{"formula": "cubic Cu", "sg": "Fm-3m", "case": "unsupported 1.86-nm-thick nanosheet with (111) faces, made, thickness: 9 atomic layers, adsorbate: F (ordered, top side only), coverage: 9 atoms/nm²", "xc": "r²SCAN", "relaxed d_1,2 (top layer = 1) [Å]": 2.042, "relaxed d_2,3 (top layer = 1) [Å]": 2.074, "relaxed d_3,4 (top layer = 1) [Å]": 2.071}
{"formula": "bare NiSi(010), in the setting Pnma, whose b is the shortest axis", "case": "reaction MoCl5 → MoCl4* + Cl* at a full inhibitor layer of (dimethylamino)trimethylsilane (bound by SiMe3(NMe2) → SiC5H14N* + ½ H2; 0.9 per nm²), 1.13 nm² cell, gas at 10 Pa", "xc": "transition-state theory on rev-vdW-DF2//r2SCAN+rVV10", "remark": "not checked against measurements; an unconfirmed saddle; other bonds change too; the slab has a lower form; with estimated vibrations", "log10 of the net rate per site in s⁻¹ at 250 °C, for this reaction in the absence of competing ones": 4.1, "log10 of the net rate per site in s⁻¹ at 400 °C, for this reaction in the absence of competing ones": 4.1, "log10 of the net rate per site in s⁻¹ at 550 °C, for this reaction in the absence of competing ones": 4.0}
{"formula": "thermal ALD of Ru on Ru(10-15) from Ru(Me-amd)2(CO)2, then SiH4", "case": "doses: 10 Pa for 2 s then 100 Pa for 10 s, with 5 s purges, Me-amd: N,N'-dimethylacetamidinate", "xc": "a mean-field microkinetic model on optB88-vdW//rev-vdW-DF2 (worse than guessing on published processes)", "remark": "this model missed its lab check; every site acts as a step edge in the model; the precursor already loosens a ligand as it lands; the model has no sink for the precursor's carbon, so any that stays limits growth; saturation is unsure, as dense layers rebuild the surface; self-limited growth, with solid Si3N4 favoured; growth that counts as self-limited may still rise with the dose; the cycles swing, perhaps falsely, and their mean is taken", "net growth per cycle (GPC) of Ru at 100 °C [atoms/nm²]": 0.52}
{"formula": "CsCl-type RuAl", "case": "P-for-Al substitution (P(Al))", "xc": "GGA-PBEsol", "remark": "not checked against measurements", "formation energy relative to the unstrained crystal at -1.5% hydrostatic volume strain [meV]": -65, "formation energy relative to the unstrained crystal at +1.5% hydrostatic volume strain [meV]": 63, "E_f(ε) − E_f(0) for biaxial strain ε = -2% in the (001) plane [meV]": -73, "E_f(ε) − E_f(0) for biaxial strain ε = +2% in the (001) plane [meV]": 107, "formation energy relative to the unstrained crystal at -1% strain under [100] uniaxial stress [meV]": -13, "formation energy relative to the unstrained crystal at +1% strain under [100] uniaxial stress [meV]": 17}